r²SCAN+rVV10 predicts that K2Cu2Te5 (Cmcm, orthorhombic) has an electrons per atom (filled shells, K 3p) of 6.0, a band centre from the Fermi level (filled shells, K 3p) of -14.33 eV, an electrons per atom (filled shells, Cu 3d) of 9.8, a band centre from the Fermi level (filled shells, Cu 3d) of -2.45 eV, an electrons per atom (filled shells, Te 5s) of 1.8 and a band centre from the Fermi level (filled shells, Te 5s) of -11.28 eV.
r2SCAN predicts that TaNb2Tc3 (P4/mmm) has an electrons per atom (filled shells, Ta 5d) of 3.8, a band centre from the Fermi level (filled shells, Ta 5d) of -3.09 eV, an electrons per atom (filled shells, Nb 4d) of 4.1, a band centre from the Fermi level (filled shells, Nb 4d) of -3.01 eV, an electrons per atom (filled shells, Tc 4d) of 6.1 and a band centre from the Fermi level (filled shells, Tc 4d) of -2.78 eV.
r²SCAN+U predicts that SrVF6 (P-1, triclinic) has an electrons per atom (filled shells, V 3d) of 2.7, a band centre from the valence band top (filled shells, V 3d) of -4.16 eV, an electrons per atom (filled shells, F 2p) of 5.6 and a band centre from the valence band top (filled shells, F 2p) of -4.09 eV.
r2SCAN predicts that Hf5ZrN6 (C2/m, monoclinic) has an electrons per atom (filled shells, Hf 5d) of 2.4, a band centre from the Fermi level (filled shells, Hf 5d) of -4.82 eV, an electrons per atom (filled shells, Zr 4d) of 2.6, a band centre from the Fermi level (filled shells, Zr 4d) of -4.07 eV, an electrons per atom (filled shells, N 2p) of 4.1 and a band centre from the Fermi level (filled shells, N 2p) of -5.86 eV.
r2SCAN gives W2Ir5Pt (Amm2, orthorhombic) an electrons per atom (filled shells, W 5d) of 4.8, a band centre from the Fermi level (filled shells, W 5d) of -4.09 eV, an electrons per atom (filled shells, Ir 5d) of 7.9, a band centre from the Fermi level (filled shells, Ir 5d) of -4.14 eV, an electrons per atom (filled shells, Pt 5d) of 8.8 and a band centre from the Fermi level (filled shells, Pt 5d) of -4.93 eV.
r²SCAN+rVV10 predicts that Cs2Sn(NH2)6 (P-3, trigonal) has an electrons per atom (filled shells, Cs 5p) of 5.9, a band centre from the valence band top (filled shells, Cs 5p) of -7.41 eV, an electrons per atom (filled shells, Sn 5s) of 0.9, a band centre from the valence band top (filled shells, Sn 5s) of -7.30 eV, an electrons per atom (filled shells, Sn 5p) of 1.3 and a band centre from the valence band top (filled shells, Sn 5p) of -3.53 eV.
r2SCAN gives Ba2AsF7 (C2/c, monoclinic) an electrons per atom (filled shells, F 2p) of 5.7 and a band centre from the valence band top (filled shells, F 2p) of -2.66 eV.
r2SCAN gives SrCaPdPt (Amm2, orthorhombic) an electrons per atom (filled shells, Pd 4d) of 9.7, a band centre from the Fermi level (filled shells, Pd 4d) of -2.30 eV, an electrons per atom (filled shells, Pt 5d) of 9.5 and a band centre from the Fermi level (filled shells, Pt 5d) of -2.28 eV.
r²SCAN+rVV10 gives C6H14ClGdN10O7 (P-1) an electrons per atom (filled shells, Cl 3p) of 5.6 and a band centre from the valence band top (filled shells, Cl 3p) of -1.33 eV.
r²SCAN+rVV10 gives Ge4TeSe3 (Pmn21) an electrons per atom (filled shells, Ge 4s) of 1.9, a band centre from the valence band top (filled shells, Ge 4s) of -7.25 eV, an electrons per atom (filled shells, Ge 4p) of 2.0, an electrons per atom (filled shells, Te 5s) of 1.7, a band centre from the valence band top (filled shells, Te 5s) of -11.53 eV and an electrons per atom (filled shells, Te 5p) of 4.1.
r2SCAN predicts that RbKUO4 (I4mm) has an electrons per atom (filled shells, U 5f) of 2.5, a band centre from the valence band top (filled shells, U 5f) of -1.90 eV, an electrons per atom (filled shells, O 2p) of 4.7 and a band centre from the valence band top (filled shells, O 2p) of -2.09 eV.
r²SCAN+rVV10 predicts that PtBi4 (C2/c, monoclinic) has an electrons per atom (filled shells, Pt 5d) of 9.0, a band centre from the Fermi level (filled shells, Pt 5d) of -3.69 eV, an electrons per atom (filled shells, Bi 6s) of 1.9, a band centre from the Fermi level (filled shells, Bi 6s) of -11.05 eV, an electrons per atom (filled shells, Bi 6p) of 3.1 and a band centre from the Fermi level (filled shells, Bi 6p) of -2.92 eV.
r2SCAN predicts that Hf3TiAs4 (P3m1, trigonal) has an electrons per atom (filled shells, Hf 5d) of 3.1, an electrons per atom (filled shells, Ti 3d) of 2.9, a band centre from the Fermi level (filled shells, Ti 3d) of -2.47 eV, an electrons per atom (filled shells, As 4s) of 1.5, a band centre from the Fermi level (filled shells, As 4s) of -12.04 eV and an electrons per atom (filled shells, As 4p) of 3.8.
r²SCAN+rVV10 predicts that CH4CsN3 (Pnma) has an electrons per atom (filled shells, H 1s) of 0.5 and a band centre from the valence band top (filled shells, H 1s) of -7.46 eV.
r2SCAN gives LaAlGe (P6_3/mmc, hexagonal) an electrons per atom (filled shells, La 5d) of 2.3, a band centre from the Fermi level (filled shells, La 5d) of -2.21 eV, an electrons per atom (filled shells, La 4f) of 0.1, a band centre from the Fermi level (filled shells, La 4f) of -1.93 eV, an electrons per atom (filled shells, Al 3p) of 2.0 and a band centre from the Fermi level (filled shells, Al 3p) of -3.57 eV.
r2SCAN predicts that TiIr4Ga3 (Pmma, orthorhombic) has an electrons per atom (filled shells, Ti 3d) of 2.8, a band centre from the Fermi level (filled shells, Ti 3d) of -3.30 eV, an electrons per atom (filled shells, Ir 5d) of 8.1, a band centre from the Fermi level (filled shells, Ir 5d) of -3.52 eV, an electrons per atom (filled shells, Ga 4s) of 1.0 and a band centre from the Fermi level (filled shells, Ga 4s) of -8.46 eV.
r2SCAN gives Sc2MnFe2 (Pmmn, orthorhombic) an electrons per atom (filled shells, Sc 3d) of 1.9, a band centre from the Fermi level (filled shells, Sc 3d) of -1.67 eV, an electrons per atom (filled shells, Mn 3d) of 5.7, a band centre from the Fermi level (filled shells, Mn 3d) of -2.72 eV, an electrons per atom (filled shells, Fe 3d) of 6.8 and a band centre from the Fermi level (filled shells, Fe 3d) of -2.24 eV.
r²SCAN+rVV10 predicts that C4N5S3Cl3 (P2_1/m, monoclinic) has an electrons per atom (filled shells, C 2p) of 2.2, a band centre from the valence band top (filled shells, C 2p) of -6.53 eV, an electrons per atom (filled shells, N 2p) of 3.5, a band centre from the valence band top (filled shells, N 2p) of -4.12 eV, an electrons per atom (filled shells, S 3p) of 3.1 and a band centre from the valence band top (filled shells, S 3p) of -4.60 eV.
r²SCAN+rVV10 predicts that Na2CeUSe4 (P2/m) has an electrons per atom (filled shells, Se 4p) of 4.7 and a band centre from the valence band top (filled shells, Se 4p) of -3.28 eV.
r2SCAN predicts that LaPt3Ga6 (P2_1/m, monoclinic) has an electrons per atom (filled shells, La 5d) of 2.2, a band centre from the Fermi level (filled shells, La 5d) of -2.50 eV, an electrons per atom (filled shells, La 4f) of 0.2, a band centre from the Fermi level (filled shells, La 4f) of -1.73 eV, an electrons per atom (filled shells, Pt 5d) of 8.9 and a band centre from the Fermi level (filled shells, Pt 5d) of -3.81 eV.
r2SCAN gives In7Sn5Bi (Cm, monoclinic) an electrons per atom (filled shells, Sn 5p) of 2.4, a band centre from the Fermi level (filled shells, Sn 5p) of -2.93 eV, an electrons per atom (filled shells, Bi 6s) of 1.8, a band centre from the Fermi level (filled shells, Bi 6s) of -10.81 eV, an electrons per atom (filled shells, Bi 6p) of 3.1 and a band centre from the Fermi level (filled shells, Bi 6p) of -2.61 eV.
r2SCAN predicts that CrCo5 (Cm, monoclinic) has an electrons per atom (filled shells, Cr 3d) of 5.1, a band centre from the Fermi level (filled shells, Cr 3d) of -2.70 eV, an electrons per atom (filled shells, Co 3d) of 7.8 and a band centre from the Fermi level (filled shells, Co 3d) of -2.68 eV.
r2SCAN gives Y4Mg3Pt2 (P2/m) an electrons per atom (filled shells, Y 4d) of 2.3, a band centre from the Fermi level (filled shells, Y 4d) of -1.83 eV, an electrons per atom (filled shells, Pt 5d) of 9.0 and a band centre from the Fermi level (filled shells, Pt 5d) of -3.72 eV.
r2SCAN predicts that La3Ag3Al8 (Immm, orthorhombic) has an electrons per atom (filled shells, Al 3p) of 2.2 and a band centre from the Fermi level (filled shells, Al 3p) of -2.90 eV.
r²SCAN+rVV10 gives CeYSe3 (Cmcm) an electrons per atom (filled shells, Ce 5d) of 1.7, an electrons per atom (filled shells, Ce 4f) of 1.2, a band centre from the valence band top (filled shells, Ce 4f) of -0.33 eV, an electrons per atom (filled shells, Y 4d) of 1.8, an electrons per atom (filled shells, Se 4p) of 4.6 and a band centre from the valence band top (filled shells, Se 4p) of -2.77 eV.
r2SCAN predicts that Ba3In2Sn9 (Immm, orthorhombic) has an electrons per atom (filled shells, Ba 5p) of 6.0, a band centre from the Fermi level (filled shells, Ba 5p) of -14.42 eV, an electrons per atom (filled shells, In 5s) of 1.5, a band centre from the Fermi level (filled shells, In 5s) of -4.82 eV, an electrons per atom (filled shells, In 5p) of 1.9 and a band centre from the Fermi level (filled shells, In 5p) of -3.60 eV.
r²SCAN+rVV10 predicts that Fr4O5Te (I4, tetragonal) has an electrons per atom (filled shells, O 2p) of 5.2, a band centre from the valence band top (filled shells, O 2p) of -1.76 eV, an electrons per atom (filled shells, Te 5s) of 0.7, a band centre from the valence band top (filled shells, Te 5s) of -8.84 eV, an electrons per atom (filled shells, Te 5p) of 1.4 and a band centre from the valence band top (filled shells, Te 5p) of -4.36 eV.
r²SCAN+U+rVV10 predicts that RbBiCrCl6 (C2, monoclinic) has an electrons per atom (filled shells, Rb 4p) of 6.0, a band centre from the valence band top (filled shells, Rb 4p) of -10.49 eV, an electrons per atom (filled shells, Bi 6s) of 2.0, a band centre from the valence band top (filled shells, Bi 6s) of -10.47 eV, an electrons per atom (filled shells, Bi 6p) of 1.8 and an electrons per atom (filled shells, Cr 3d) of 4.6.
r2SCAN predicts that SrCaAuSi3 (Fmmm, orthorhombic) has an electrons per atom (filled shells, Au 5d) of 9.7, a band centre from the Fermi level (filled shells, Au 5d) of -5.53 eV, an electrons per atom (filled shells, Si 3p) of 3.5 and a band centre from the Fermi level (filled shells, Si 3p) of -3.14 eV.
r2SCAN gives MgHfIn2 (P4/mmm, tetragonal) an electrons per atom (filled shells, Hf 5d) of 3.1, a band centre from the Fermi level (filled shells, Hf 5d) of -1.90 eV, an electrons per atom (filled shells, In 5s) of 1.2, a band centre from the Fermi level (filled shells, In 5s) of -5.99 eV, an electrons per atom (filled shells, In 5p) of 2.6 and a band centre from the Fermi level (filled shells, In 5p) of -3.15 eV.
r2SCAN gives ZrIr4Sn6 (I-42m, tetragonal) an electrons per atom (filled shells, Sn 5p) of 2.6 and a band centre from the Fermi level (filled shells, Sn 5p) of -4.10 eV.
r2SCAN predicts that MoFeSb (F-43m) has an electrons per atom (filled shells, Mo 4d) of 5.3, a band centre from the Fermi level (filled shells, Mo 4d) of -3.10 eV, an electrons per atom (filled shells, Fe 3d) of 7.1, a band centre from the Fermi level (filled shells, Fe 3d) of -2.50 eV, an electrons per atom (filled shells, Sb 5s) of 1.5 and a band centre from the Fermi level (filled shells, Sb 5s) of -11.25 eV.